Calculated properties

Task: estimate the HSE result for the (11-20) surface of Al3InP3Sb (space group R3m, #160) (4.1-Å-thick slab).
Answer: surface energy 0.6 J/m²

Q: What does LDA give for the (100) surface of MgYSn2 intermetallic (space group I4/mmm, #139) (6.8-Å-thick slab)?
A: The density of states within about 0.2 eV of the Fermi level is 0.489 states/eV per atom.

Q: What does EAM (force field) give for the (100) surface of TaW4Mo4 intermetallic (space group I4/mmm, #139) (18.9-Å-thick slab)?
A: The surface energy is 2.5 J/m².

Task: estimate the r²SCAN result for a (110) film of PtAg3Zn4 intermetallic (with a thickness of about 8 Å).
Answer: density of states within about 0.2 eV of the Fermi level 0.330 states/eV per atom

Task: estimate the MACE-MPA-0 (machine-learned potential) result for Pb(As) in lautite (AsCuS) (space group Pnma, #62) (substituted fraction x = 1/16).
Answer: substitution energy 0.2 eV

Q: What does GGA-PBEsol give for the (110) surface of Ge3Si (space group I-42d, #122) (slab thickness 15.9 Å, H-passivated)?
A: The surface energy relative to the bulk and H2 molecules is 0.322 J/m².

Task: estimate the TM result for the (001) surface of LaAu4 (space group I4/mmm) (7.2 Å film).
Answer: work function 3.8 eV

Task: estimate the HSE result for Mg(In) (site 3 of 3) in AgIn5 intermetallic (space group P4/mmm, #123) (substituted fraction x = 1/20).
Answer: density of states within about 0.4 eV of the Fermi level 0.388 states/eV per atom

Task: estimate the rev-vdW-DF2+U result for europium gold zinc germanide (EuAuZn2Ge) (space group Fmm2, #42).
Answer: net moment 1.4 μB per atom

Task: estimate the GGA-PBEsol result for CaHfZrIr2 intermetallic (space group I-4m2, #119).
Answer: volume 22 Å³ per atom

Task: estimate the HSE result for Ir4RhCu2 intermetallic (space group Immm, #71).
Answer: density of states within about 0.4 eV of the Fermi level 0.738 states/eV per atom

Q: What does HSE give for the (110) surface of CrFeSi (space group F-43m) (9.4 Å film)?
A: The calculated band gap is 0.0 eV.

Task: estimate the HSEsol result for the (10-11) surface of Pd2Ni2Zn3 intermetallic (space group R-3m, #166) (10.5-Å-thick slab).
Answer: calculated band gap 0.0 eV

Task: estimate the HSEsol result for the (100) surface of Ag3BrI2 (space group Imm2, #44) (11.3-Å-thick slab).
Answer: calculated smallest direct gap 2.568 eV

Task: estimate the LDA result for a neutral H interstitial in TlMnAlF6 (space group P312) (27-atom cell).
Answer: net spin moment of the cell 14 μB and largest spin moment on one atom 4.856 μB

Q: What does HSE give for Ba3CaClO8Ru2 (space group Cm, #8) (middle one of the dopant pairs)?
A: The density of states within about 0.4 eV of the Fermi level is 0.288 states/eV per atom.

Task: estimate the PET-OMAD-S (machine-learned potential) result for neutral V(Se) (site 1 of 2) in Cd2Hg3S3Se2 (space group Imm2, #44) (30-atom supercell, elemental reference states).
Answer: defect formation energy 1.8 eV

Task: estimate the TASK result for SrPbCa2Zn2S6 (space group Amm2).
Answer: mean electron mass 0.62 electron masses

Task: estimate the HSE result for the (110) surface of WMo2Co2 intermetallic (space group I4mm, #107) (8.8-Å-thick slab).
Answer: calculated band gap 0.0 eV

Q: What does HSEsol give for the (001) surface of Ba2Sr6Ca intermetallic (space group C2/m, #12) (11.9-Å-thick slab)?
A: The work function is 2.2 eV.

Task: estimate the PET-OMat-S (machine-learned potential) result for Fe2Pt5Ni3 intermetallic (space group C2/m, #12).
Answer: shear modulus (Hill average) 106.1 GPa, Young's modulus (Hill average) 271.0 GPa, highest zone-centre vibration of the computed cell 246.4 cm⁻¹, Poisson's ratio (Hill average) 0.277, longitudinal speed of sound in a polycrystal 4.656 km/s and transverse speed of sound in a polycrystal 2.584 km/s

Q: What does r2SCAN+D3(BJ) give for S substituting for Se (site 2 of 4) in Mo3VSe8 (space group Pmm2) (3.12% S)?
A: The lattice constant a is 3.300 Å, the lattice constant b is 12.80 Å, the lattice constant c is 5.728 Å, the mean distance from the doped site to its 3 nearest neighbours is 2.376 Å and the change in volume per atom is -0.410 %.

Q: What does GGA-PBEsol give for neutral V(Ag) (next to 8 Ag and 4 Au) in AuAg3 intermetallic (space group C2/m, #12) (36-atom simulation cell, Ag-rich chemical potentials)?
A: The defect formation energy is 1.0 eV.

Task: estimate the r²SCAN result for the (11-20) surface of mercury zinc sulfide (HgZnS2) (space group R3m, #160) (5.9-Å-thick slab).
Answer: surface energy 0.4 J/m²